## α-quartz SiO2(0001) with 9.7 geminal silanols per nm², etch step (*O)SiF3 + FNO(g) → *ONO + SiF4(g) (FNO breaking the last Si-O back bond; once the site has reacted with 1 HF), 1.44 nm² cell
HSE06-D3(BJ)//r2SCAN+rVV10 with a ωB97M-V cluster correction results
remark: not checked against measurements
binding energy of the reactant to the surface (negative if bound): -0.20 eV
overall reaction energy (isolated reactants to isolated products): 0.35 eV
ΔE_rxn from isolated reactants to adsorbed products (before desorption): -0.08 eV

## elementary step *Al(N(CH3)2)2Cl → *Al(N(CH3)2)2 + *Cl over the Al-terminated Ni2Al3 (10-11) facet
RPBE//rev-vdW-DF2 results
forward activation barrier from the adsorbed reactant: 0.73 eV
apparent activation energy relative to the gas-phase reactant: -1.17 eV

## clean Si(001)-2×1, strained by +1.5% in its plane, neutral As atom on Si's site, simulation cell of area 2.44 nm²
HSE06-D3(BJ)//r2SCAN+rVV10 results
remark: r2SCAN+rVV10 missed its lab check; a carrier lies partly on the slab's underside; its electronic state is in doubt; the reference's carrier lies at the surface, so it depends on that one's depth
segregation energy from the ninth atomic layer to the top atomic layer (negative if favourable): -1.25 eV
second-layer segregation energy relative to the ninth layer, negative if favourable: -0.36 eV
segregation energy, ninth to third atomic layer between the dimer rows, negative values favorable: -0.07 eV
segregation energy L9 → L3 (under a dimer row), negative if segregation is favoured: -0.33 eV
ΔE_seg, 9th-to-4th-layer under-row site, negative = favorable: -0.47 eV
E_seg (9th → 6th atomic layer), negative when favorable: -0.14 eV

## a free-standing (100) film of 6 cation layers cut from cubic (Fm-3m) HfO2, with 1 H2O taken up on each face per 25 Å² cell
HSE06 on r2SCAN+rVV10 geometries results
remark: the same calculation in r2SCAN+rVV10 missed its lab check; the film left that phase as it relaxed, and what it became depends on the search; the bare film was held to its symmetry
[E(slab + n H2O) − E(bare slab) − n E(H2O)]/n: -4.222 eV

## N vacancy decorated with 2 H atoms in the interfacial region of Al2O3 on GaN(0001), Al2O3/GaN interface 2, nitrogen-polar (000-1) orientation of the GaN, 0.9 Å into the GaN
hybrid DFT (HSE06) results
remark: one site in one model; this method missed its lab check
isotropic HFCC (69Ga) of the atom with the largest spin population, charge state +2: 1215.2 MHz

## amorphous Ga-Zn-O with Ga:Zn = 1:5, Zn atom (bonded to 4 O at 1.92 to 2.02 Å), defect-free, melt-quenched sample 3
LAK on r2SCAN geometries results
remark: such values missed their lab check; a learned potential made the glass
⁶⁷Zn quadrupolar coupling constant C_Q: 19.9 MHz

## single Co impurity atom in glassy SiOₓ with x = 1.75, ground-state site in each structural model, averaged over models
HSE06 on r2SCAN geometries results
remark: not checked against measurements; the glass is a bond-switching model
E(2+/+) - E_VBM: 1.24 eV
E(+/0) - E_VBM: 3.36 eV

## HfZrO4 (Pc), C on O's site next to Mg on Hf's site, an ordered alloy, in its lowest form at each charge
DFT (r2SCAN) results
remark: not checked against measurements
charge-state -1 relaxation volume, Fermi level pinned to the valence band edge: 6.0 Å^3
relaxation volume ΔV_rel of the -1 charge state, Fermi energy at the conduction band edge: 3.9 Å^3

## surface reaction CHCHO* + O* ⟶ CHCO* + OH* on the Rh(100) slab
RPBE//rev-vdW-DF2 results
reaction barrier referenced to the separately adsorbed reactants: 1.53 eV

## Si2 W1 (I4/mmm), diffusion of interstitial N, fastest direction, in the (001) plane, at 1 bar N2, assuming a dilute solution and no compound formation
PBEsol + harmonic transition-state theory on rescaled r2SCAN geometries and vibrations results
remark: not checked against measurements
log10 P (permeability in atoms/m/s, T = 100 °C): -31.6
log10 P (permeability in atoms/m/s, T = 400 °C): -9.8
log10 P (permeability in atoms/m/s, T = 800 °C): 0.4

## reaction HI* → H* + I* on Ru(0001) precovered with 1.3 dmpd per nm², 1.59 nm² cell, dmpd: 2,4-dimethylpentadienyl
r2SCAN+rVV10//rev-vdW-DF2 results
remark: the same calculation in rev-vdW-DF2 missed its lab check on clean surfaces' barriers; the clean surface's value is doubtful; the saddle is mainly another motion than the bond's breaking; the clean surface's cell may differ in width
transition-state destabilisation relative to the clean surface, both energies referenced to the gas (positive = less stable): 0.29 eV

## gas-phase dissociative electron attachment e⁻ + InBr3(NCMe) → InBr2(NCMe) + Br⁻, NCMe: acetonitrile
CCSD(T)//ωB97X-D3(BJ) results
remark: not checked against measurements
thermodynamic threshold energy at 0 K: 0.18 eV

## aqueous-phase Si–N bond breaking by HF in silicon nitride modeled by the Si(NH2)3-NH2 cluster, 4 extra explicit H2O, [etchant] = 1 M, associative pathway
ωB97M-V/SMD//B3LYP-D4 results
remark: this method missed its lab check
ΔG(separated reactants → reactant complex) at 25 °C: -2.4 kJ/mol
ΔG_TS1 relative to the sum of the isolated reactants (Si–F bond making, T = 25 °C): 12.0 kJ/mol
G_rel of the intermediate (adduct, 25 °C, separated reactants as reference): -46.4 kJ/mol
Gibbs free energy change ΔG on going from the separated reactants to the second TS (Si–N scission) at 25 °C: -28.5 kJ/mol
relative free energy of the product complex (PC) at 25 °C, with the sum of the isolated reactants set to zero: -96.6 kJ/mol

## diamond cubic Si (Fd-3m), substitutional Pt complexed with substitutional S (PtSi–SSi), charge 0, spin 1, about C3v symmetry, nucleus: Si with 4 Si at 2.36 Å, 5.94 Å from the atom with the most spin, mean of 6 alike
r2SCAN on HSE06 geometries results
remark: the ground state is unsure; sensitive to the k-mesh
net spin within the atom's Voronoi cell: 0.037 electrons

## CHOH(ads) on C6H6-precovered Mo(110) with a C6H6 areal density of 1.7 × 10^14 cm⁻², A = 1.75 nm²
rev-vdW-DF2 results
remark: this method missed its lab check on clean surfaces
ΔEf (vs. CH4(g), H2O(g), H2(g)): 1.09 eV

## surface reaction Ir(CH2CHCH2)* + O* ⟶ Ir(CH2CHCH)* + OH* on the Ir(100) slab
r2SCAN+rVV10//rev-vdW-DF2 results
remark: this method puts whole depositions too far uphill
ΔEr (each adsorbed species calculated separately): -0.40 eV

## B1 N1 (F-43m), H in an interstitial position complexed with H in an interstitial position (H_i–H_i), charge +1, spin 1/2, about C3v symmetry, nucleus: B with 2 H at 1.31 to 1.42 Å and 3 N at 1.50 to 1.51 Å, 1.31 Å from the atom with the most spin
hybrid DFT (HSE06) results
remark: this charge is never the stable one
nuclear quadrupole coupling constant of ¹¹B: 1.89 MHz
electric field gradient asymmetry parameter: 0.00
net spin within the atom's Voronoi cell: 0.142 electrons
s contribution to the site's PAW-sphere spin magnetisation: 0.015 electrons
PAW-sphere p spin population of the atom: 0.169 electrons

## Al3 Ru2 (I4/mmm), S in an interstitial position (S_i), lowest-energy site, S coordinated by 2 Al and 4 Ru, S from H2S with H2 as by-product
DFT (r2SCAN) results
remark: not checked against measurements
solution energy E_sol excluding zero-point energy: 2.48 eV
zero-point-corrected energy of solution ΔE_sol: 2.42 eV

## Zn2SnO4 (P4122), with 12.5% of Sn replaced by W (1.5 × 10^21 cm^-3), periodically repeated neutral dopants, lattice constants fixed at the undoped r2SCAN values
DFT (r2SCAN) results
remark: the same calculation in HSE06 missed its lab check; dopant states pin the Fermi level, so the carrier count is an estimate
relative shift in the optical (conductivity) effective mass caused by the spin–orbit interaction (undoped host, rigid-band model, matched electron concentration): 0.0 %

## the aqueous oxidation of the Ge-Si bond of Ge(SiH3)3-SiH3 (a cluster model of SiGe) by H2O2 with HF, 3 further explicit waters, etchant at 1 mol/L, its parts already together, multistep oxidation
ωB97M-V/SMD//B3LYP-D4 results
remark: this method missed its lab check; in ωB97M-V/SMD it lies below a neighboring minimum, so is no barrier from that side
ΔG(separated reactants → TS1) for Si-O formation with 2 H transfers at 25 °C: 97.2 kJ/mol

## 4H-SiC, Be-on-Si substitution complexed with a Sc-on-Si substitution (BeSi–ScSi), 4H polytype, charge -2, spin 1/2, on the hexagonal site of Si and the quasi-cubic site of Si, about Cs symmetry, nucleus: C with 3 Si at 1.87 to 1.88 Å, 1 Be at 1.92 Å and 1 Sc at 2.79 Å, 3.2 Å from the atom with the most spin
hybrid DFT (HSE06) results
¹³C Fermi contact term a: 4.80 MHz
dipolar ¹³C hyperfine coupling constant T (A∥ = a_iso + 2T): 2.26 MHz
net spin within the atom's Voronoi cell: 0.021 electrons
s contribution to the site's PAW-sphere spin magnetisation: 0.001 electrons
PAW-sphere p spin population of the atom: 0.012 electrons

## cubic Sc2O3 (Ia-3), Ca on Sc's site, on the 8a site with 6 O neighbours at a mean 2.12 Å
DD-RSH-CAM results
d_min(Ca–O), q = +2: 2.25 Å
magnitude of the Ca displacement from its lattice site for defect charge +2: 0.06 Å
d_min(Ca–O), q = +1: 2.25 Å
magnitude of the Ca displacement from its lattice site for defect charge +1: 0.05 Å
d_min(Ca–O), q = -1: 2.29 Å
magnitude of the Ca displacement from its lattice site for defect charge -1: 0.00 Å

## (2×1)-reconstructed Ge(100) surface with each dimer capped by one OH and one H and all OH on the same side of the row, band of the N-C stretch of CH3 bonded to N (mixed with the C-C stretch of CH3 bonded to C; the lower in wavenumber of 2 such; one mode per cell) at the reacting site after the step O-H* + Hf(NEtMe)4 → O-Hf(NEtMe)3* + HNEtMe, simulation cell of 1.3 nm²
r2SCAN+rVV10 results
remark: not checked against measurements; the product may have lower forms
integrated IR absorption intensity per cell, polarised along the surface normal: 2.9 km/mol

## C1 Ti1 (Fm-3m), Cd impurity, chemical-potential range limited by precipitation of the pure elements or by vacancies forming spontaneously, without other compounds as competing phases
RPBE on r2SCAN geometries results
remark: the same calculation in r2SCAN missed its lab check; this route is in doubt
activation energy for Ti-vacancy-mediated diffusion at equilibrium under Ti-rich conditions, referenced to the most stable site: 7.45 eV
equilibrium Ea for Ti-vacancy-assisted diffusion from the ground-state site, C-rich: 5.95 eV